We ran hybrid DFT (HSE06) on Nb₄MoSi₃C₈ (P3m1) (biaxial ε_∥ = +1.6%, (0001) plane) (remark: doubtful: the average over energy may be far from the value at the Fermi level itself, and can even change the other way) and found that its density of states within about 0.4 eV of the Fermi level is 0.342 states/eV per atom.